Simulation summary

DFT (r2SCAN) gives Au substituting for Si at the Σ5 (210)[001] symmetric tilt grain boundary in diamond-cubic Si (q = 0, boundary area per solute 0.99 nm²) (remark: not checked against measurements) a segregation energy at the most stable site, relative to a substitutional site in bulk Si (negative = favorable segregation) of -0.69 eV.